Calculated properties

compound  space group  method  remark  energy of mixing from ZnSiN2 and ZnGeN2 in the Pna21 structure [meV/atom]
ordered ZnSi0.5Ge0.5N2  Pc, #7  r2SCAN+D3(BJ)-ATM  doubtful: it includes the strain energy of another functional's geometry  2.486